DFT results

harmonic transition-state theory on r2SCAN+rVV10//rev-vdW-DF2 predicts that the conversion of adsorbed (CH3)3CNH2 to adsorbed CH3C(CH2)(CH3)NH2 plus adsorbed hydrogen on Ir(111) covered beforehand by 1.9 hfac per nm² (1.61 nm² cell, hfac: hexafluoroacetylacetonate) (remark: the same calculation in rev-vdW-DF2 missed its lab check on clean surfaces' barriers; may be too fast, as any rise to the separated fragments isn't counted) has a log10 kf(200 °C) in s⁻¹ of 7.9, a log10 kf(300 °C) in s⁻¹ of 8.7 and a log10 kf(400 °C) in s⁻¹ of 9.3.
harmonic transition-state theory on RPBE//rev-vdW-DF2 gives the reaction CHCHCCHCHCHCC* + O* → CHCHCCCHCHCC* + OH* on the Rh(100) surface a log10 of the forward reaction rate per site in s⁻¹ at unit coverages and 200 °C of -0.4, a log10 of the forward reaction rate per site in s⁻¹ at unit coverages and 300 °C of 1.9, a log10 of the forward reaction rate per site in s⁻¹ at unit coverages and 400 °C of 3.6 and a log10 of the reverse rate coefficient in s⁻¹ per surface site at 300 °C, for unit coverages of the reacting species of 0.8.
harmonic transition-state theory on optB88-vdW//rev-vdW-DF2 predicts that the reaction O2* → 2 O* on Ru(0001) precovered with 9.8 CO per nm² (1.02 nm² cell) (remark: the same calculation in rev-vdW-DF2 missed its lab check on clean surfaces' barriers) has a log10 kf(200 °C) in s⁻¹ of 12.5, a log10 kf(300 °C) in s⁻¹ of 12.6, a log10 kf(400 °C) in s⁻¹ of 12.7 and a log10 of the reverse rate coefficient in s⁻¹ per surface site at 300 °C, for unit coverages of the reacting species of -16.2.
harmonic transition-state theory on RPBE//rev-vdW-DF2 predicts that the reaction MoO2(acac)2* → MoO2(acac)* + acac* on Mo(321) precovered with 5.4 Al per nm² (1.67 nm² cell, acac: acetylacetonate) (remark: the barrier may be too high, as the path starts above the reactants' lowest state; may be too fast, as any rise to the separated fragments isn't counted) has a log10 kf(200 °C) in s⁻¹ of 6.6, a log10 kf(300 °C) in s⁻¹ of 8.0, a log10 kf(400 °C) in s⁻¹ of 9.0 and a log10 of the fraction of gas-phase collisions with the surface that lead to reaction at 300 °C of 0.0.